First-principles data

Task: estimate the transition-state theory on optB88-vdW//r²SCAN+rVV10 result for the reaction [C2H5O]* + HfCl4 → Cl* + [C2H5O]HfCl3 at a full inhibitor layer of ethanol (bound by EtOH → C2H5O* + ½ H2; 6.7 per nm²) on bare (100) face of TiN (10 Pa gas pressure, 1.78 nm² cell) (remark: not checked against measurements; from a constrained structure, not a true saddle; in the adsorbed product the ligand only bridges to the surface; the constraint may raise the top; with estimated vibrations).
Answer: log10 of the net turnover frequency in s⁻¹ at 150 °C, neglecting competing reactions -18.3, log10 of the net turnover frequency in s⁻¹ at 250 °C, neglecting competing reactions -15.0 and log10 of the net turnover frequency in s⁻¹ at 350 °C, neglecting competing reactions -12.7

Q: What does transition-state theory on r²SCAN+rVV10 give for the reaction Ru(EtCp)2 → C14H17Ru* + H* (by C-H scission; Ru(EtCp)2 = bis(ethylcyclopentadienyl)ruthenium) on OH-terminated disordered RuO2 layer on Ru(0001) at 3.8 OH/nm², modelling native ruthenium oxide (10 Pa gas pressure, 1.57 nm² cell) (remark: this method missed its lab check on sticking probabilities; a by-product's leaving isn't counted; an approximate top, which may be no true saddle; one patch of a glass that a learned potential made; the product can fall back, so it assumes a further step that takes 1 s)?
A: The log10 of the net turnover frequency in s⁻¹ at 150 °C, neglecting competing reactions is 3.7, the log10 of the net turnover frequency in s⁻¹ at 250 °C, neglecting competing reactions is 3.1, the log10 of the net turnover frequency in s⁻¹ at 350 °C, neglecting competing reactions is 0.5 and the log10 of the net turnover frequency in s⁻¹ at 450 °C, neglecting competing reactions is -1.6.

Task: estimate the r²SCAN+rVV10 result for bis(ethylcyclopentadienyl)ruthenium adsorbed on a full inhibitor layer of octylphosphonic acid (bound by OctPO3H2 + OH* → PC8H18O3* + H2O; 4.1 per nm²) on amorphous SiO2 surface bearing 4.1 OH groups per nm² (1.45 nm² supercell) (remark: not checked against measurements; one patch of a glass that a learned potential made; the slab has a lower form).
Answer: E_ads of the molecule (negative = bound) -0.62 eV

Q: What does r²SCAN+rVV10 give for the reaction RuCp2 → C10H9Ru* + H* (by C-H scission, with the H going to the surface's O; RuCp2 = bis(cyclopentadienyl)ruthenium) on Mo(110) with a (2×1) overlayer of 0.5 ML O in threefold hollow sites (1.12 nm² supercell) (remark: this method missed its lab check on barriers)?
A: The activation barrier from the adsorbed state is 0.70 eV and the transition-state energy relative to the separated reactants is -0.14 eV.

Q: What does r²SCAN+rVV10 give for the reaction HfCl4 → HfCl3* + Cl* at a full inhibitor layer of 1,3-diisopropylimidazol-2-ylidene (bound by IiPr → C9H15N2* + ½ H2; 1.9 per nm²) on bare Ru(0001) surface (1.57 nm² supercell) (remark: an unconfirmed saddle; the inhibitors move aside, over an unknown barrier)?
A: The Hf–Cl distance between the reacting atoms in the transition state is 2.94 Å, the Hf–Ru distance between the reacting atoms in the transition state is 2.53 Å and the Cl–Ru distance between the reacting atoms in the transition state is 2.62 Å.

Q: What does r²SCAN+rVV10 give for the reaction Ta(NMe2)5 → Ta(NMe2)4* + NMe2* (Ta(NMe2)5 = pentakis(dimethylamido)tantalum) at a full inhibitor layer of aniline (bound by aniline → C6H6N* + ½ H2; 2.7 per nm²) on bare W(110) surface (1.48 nm² supercell)?
A: The Ta–N distance between the reacting atoms in the transition state is 3.31 Å and the N–W distance between the reacting atoms in the transition state is 2.48 Å.

Q: What does transition-state theory on optB88-vdW//r²SCAN+rVV10 give for bis(ethylcyclopentadienyl)ruthenium adsorbed on a full inhibitor layer of butanethiol (bound by BuSH → C4H9S* + ½ H2; 5.9 per nm²), less one molecule per cell, on bare Cu(100) (1.01 nm² cell, gas at 10 Pa) (remark: not checked against measurements; crowded by its periodic images; the reference layer relaxed to a lower form; with estimated vibrations)?
A: The log10(equilibrium coverage) of the molecularly adsorbed species at 250 °C, as a fraction of sites and with reactions neglected is -6.0.

Task: estimate the transition-state theory on r²SCAN+rVV10 result for the reaction O-H* + GaCl3 → O-GaCl2* + HCl at a full inhibitor layer of aniline (bound by aniline + OH* → C6H6N* + H2O; 4.2 per nm²), less one molecule per cell, on amorphous HfO2 surface bearing 6.7 OH groups per nm² (10 Pa gas pressure, 1.19 nm² cell) (remark: not checked against measurements; one patch of a glass that a learned potential made; with estimated vibrations).
Answer: decadic logarithm of the rate constant for release of the gaseous product from the surface in s⁻¹ at 250 °C 13.0 and log10 of the reaction probability at 250 °C 0.0

Task: estimate the r²SCAN+rVV10 result for the reaction MoO2Cl2 → MoOCl2* + O* at a full inhibitor layer of butanethiol (bound by BuSH → C4H9S* + ½ H2; 7.0 per nm²), less one molecule per cell, on bare Rh(111) surface (0.99 nm² supercell) (remark: an unconfirmed saddle; r2SCAN+rVV10's magnetism here may be an artefact; the reference layer relaxed to a lower form).
Answer: QTAIM charge of the reacting Mo atom at the transition state 1.94 e and QTAIM charge of the reacting O atom at the transition state -0.91 e

Task: estimate the ωB97M-V//r²SCAN+rVV10 result for the reaction O-[C3H9Si]* + TiCl4 → O-TiCl3* + [C3H9Si]Cl at a full inhibitor layer of (dimethylamino)trimethylsilane (bound by SiMe3(NMe2) + H* → SiC3H9* + C2H7N; 3.4 per nm²) on amorphous TiO2 surface bearing 4.1 OH groups per nm² (1.46 nm² supercell) (remark: not checked against measurements; one patch of a glass that a learned potential made).
Answer: transition-state energy relative to the separated reactants 0.22 eV, activation barrier from the adsorbed state 1.52 eV, reaction energy before product desorption, relative to the separated reactants -0.99 eV and overall reaction energy, separated reactants to separated products -0.55 eV

Q: What does HSE06-D3(BJ)//r²SCAN+rVV10 give for the reaction MoH(C5H5)2* + H2 → MoH2(C5H5)* + CpH on amorphous Ta2O5 with 4.7 OH per nm², carrying the product of O-H* + MoCp2H2 → O-MoH(C5H5)2* + H2 (1.27 nm² cell) (remark: not checked against measurements; one patch of a glass that a learned potential made; the precursor's own reaction is doubtful; the slab has a lower form)?
A: The activation barrier from the adsorbed state is 2.10 eV, the transition-state energy relative to the separated reactants is 2.00 eV, the reaction energy before product desorption, relative to the separated reactants is 0.54 eV and the reaction energy from the separated reactants to the separated products, with the surface annealed is 1.90 eV.

Q: What does transition-state theory on HSE06-D3(BJ)//r²SCAN+rVV10 give for the reaction Ru(tmm)(CO)3 → Ru(tmm)(CO)2* + CO (Ru(tmm)(CO)3 = tricarbonyl(trimethylenemethane)ruthenium) on Si(100)-(2×1), with one NH2 and one H on each dimer, and every NH2 on the same side of the row (1.18 nm² cell, gas at 10 Pa) (remark: r2SCAN+rVV10 missed its lab check on sticking probabilities)?
A: The log10 of the net turnover frequency in s⁻¹ at 150 °C, neglecting competing reactions is -15.0, the log10 of the net turnover frequency in s⁻¹ at 250 °C, neglecting competing reactions is -12.2, the log10 of the net turnover frequency in s⁻¹ at 350 °C, neglecting competing reactions is -10.2 and the log10 of the net turnover frequency in s⁻¹ at 450 °C, neglecting competing reactions is -8.7.

Task: estimate the transition-state theory on ωB97M-V//r²SCAN+rVV10 result for the reaction C6H15OSi* + H2 → C6H16OSi + H* at a full inhibitor layer of butyl(dimethylamino)dimethylsilane (bound by SiMe2(nBu)(NMe2) + H* → SiC6H15* + C2H7N; 2.7 per nm²) on amorphous Al2O3 surface bearing 7.2 OH groups per nm² (10 Pa gas pressure, 1.11 nm² cell) (remark: r2SCAN+rVV10 missed its lab check on layers' densities and losses; one patch of a glass that a learned potential made; the slab has a lower form).
Answer: Arrhenius activation energy of the reaction from the adsorbed state at 250 °C 1.97 eV, log10 of the rate constant from the adsorbed state in s⁻¹ at 250 °C -7.4, log10 of the back-reaction rate constant in s⁻¹ at 250 °C 12.2 and log10 of the reaction probability at 250 °C -21.3

Task: estimate the transition-state theory on r²SCAN+rVV10 (no better than guessing on published processes) result for the initial uptake of Si2H6 with no inhibitor on bare (100) face of silicon (asymmetric dimers, p(2×2) periodicity) versus noncrystalline HfO2 carrying 6.7 OH groups per square nanometre (at 10 Pa precursor) (remark: this method missed its lab check on sticking probabilities; first steps on ideal surfaces, not a film's selectivity; one patch of a glass that a learned potential made; the limits are for a further step that takes 1 s or no time; this approach missed its lab check on selectivity).
Answer: lower bound for the base-10 logarithm of the ratio of uptake rates on clean, unterminated Si versus HfO2 at 500 °C 2.9, lower bound for the base-10 logarithm of the ratio of uptake rates on clean, unterminated Si versus HfO2 at 600 °C 1.9, upper limit on the base-10 logarithm of the ratio of precursor uptake rates on bare silicon versus HfO2 at 500 °C 4.2 and upper limit on the base-10 logarithm of the ratio of precursor uptake rates on bare silicon versus HfO2 at 600 °C 3.7

Q: What does r²SCAN+rVV10 give for the reaction Ru(tmm)(CO)3 → Ru(tmm)(CO)2* + CO (Ru(tmm)(CO)3 = tricarbonyl(trimethylenemethane)ruthenium) on hydroxylated h-La2O3(0001) with 10.0 OH nm⁻² (1.20 nm² supercell) (remark: other bonds change too; the slab has a lower form; the surface has many forms, and lower ones may exist)?
A: The product-state length of the newly formed Ru–O bond is 2.17 Å.

Task: estimate the optB88-vdW//r²SCAN+rVV10 result for the reaction C5H7O2* + H2 → Hacac + H* at a full inhibitor layer of acetylacetone (enol) (bound by Hacac → C5H7O2* + ½ H2; 2.4 per nm²) on bare Pt(111) surface (1.67 nm² supercell) (remark: r2SCAN+rVV10 missed its lab check on layers' densities and losses).
Answer: reaction energy before product desorption, relative to the separated reactants -0.40 eV, overall reaction energy, separated reactants to separated products 0.62 eV and gaseous product desorption energy 1.02 eV

Task: estimate the r²SCAN+rVV10 result for tris(acetylacetonato)ruthenium adsorbed on bare Co(0001) surface (1.47 nm² supercell) (remark: crowded by its periodic images; the adsorbed molecule has a nearly broken bond).
Answer: E_ads of the molecule (negative = bound) -2.82 eV

Task: estimate the transition-state theory on ωB97M-V//r²SCAN+rVV10 result for the reaction Si-H* + Hf(NEtMe)4 → Si-Hf(NEtMe)3* + HNEtMe (Hf(NEtMe)4 = tetrakis(ethylmethylamido)hafnium) on H/4H-SiC(0001) (one H on every first-layer Si) (10 Pa gas pressure, 1.56 nm² cell) (remark: not checked against measurements; on the hexagonally stacked one of this polytype's two terraces).
Answer: k_B T² d ln k_des/dT for the gaseous product at 250 °C 0.42 eV and decadic logarithm of the rate constant for release of the gaseous product from the surface in s⁻¹ at 250 °C 11.9

Task: estimate the transition-state theory on HSE06-D3(BJ)//r²SCAN+rVV10 result for the reaction O-H* + MoCl5 → O-MoCl4* + HCl on GaN(0001), with OH on three in four of the top Ga atoms and H2O on the rest (1.05 nm² cell, gas at 10 Pa) (remark: r2SCAN+rVV10 missed its lab check on sticking probabilities; a higher saddle may lie on the way; a lower, reacted state exists; includes a surface proton's move; other bonds change too; the polar slab has an unscreened field; the slab has a lower form).
Answer: Arrhenius activation energy of the reaction from the adsorbed state at 250 °C 1.17 eV and log10 of the rate constant from the adsorbed state in s⁻¹ at 250 °C 1.2

Q: What does transition-state theory on rev-vdW-DF2//r²SCAN+rVV10 give for the reaction Ru(C6H6)(chd) → Ru(C6H6)* + chd (Ru(C6H6)(chd) = (benzene)(1,3-cyclohexadiene)ruthenium) on hydroxylated monoclinic ZrO2 (-111) surface with a bridging OH density of 4.5 nm⁻² (10 Pa gas pressure, 1.33 nm² cell) (remark: not checked against measurements)?
A: The k_B T² d ln k_des/dT for the gaseous product at 250 °C is 0.41 eV and the decadic logarithm of the rate constant for release of the gaseous product from the surface in s⁻¹ at 250 °C is 12.6.

Q: What does transition-state theory on optB88-vdW//r²SCAN+rVV10 (no better than guessing on published processes) give for the initial uptake of bis(cyclopentadienyl)ruthenium with no inhibitor on TiN(111), with a full layer of NH in the places of the next N versus amorphous SiO2 with 4.1 OH per nm² (at 10 Pa precursor) (remark: r2SCAN+rVV10 missed its lab check on sticking probabilities; first steps on ideal surfaces, not a film's selectivity; one patch of a glass that a learned potential made; the slab has a lower form; this approach missed its lab check on selectivity)?
A: The base-10 logarithm of the ratio of the uptake rate on NH-covered TiN to that on SiO2 at 150 °C is -15.1, the base-10 logarithm of the ratio of the uptake rate on NH-covered TiN to that on SiO2 at 250 °C is -12.9 and the base-10 logarithm of the ratio of the uptake rate on NH-covered TiN to that on SiO2 at 350 °C is -11.4.

Task: estimate the transition-state theory on r²SCAN+rVV10 result for the reaction Hf(NMe2)4 → C8H23HfN4* + H* (by C-H scission; Hf(NMe2)4 = tetrakis(dimethylamido)hafnium) at a full inhibitor layer of aniline (bound by aniline → C6H6N* + H*; 3.6 per nm²) on adsorbate-free (111) surface of CoSi2 whose outermost trilayer is Si-Co-Si (10 Pa gas pressure, 1.10 nm² cell) (remark: not checked against measurements; from a constrained structure, not a true saddle; the final products' energy is unknown; with estimated vibrations).
Answer: log10 of the net turnover frequency in s⁻¹ at 150 °C, neglecting competing reactions -45.2, log10 of the net turnover frequency in s⁻¹ at 250 °C, neglecting competing reactions -38.3 and log10 of the net turnover frequency in s⁻¹ at 350 °C, neglecting competing reactions -33.5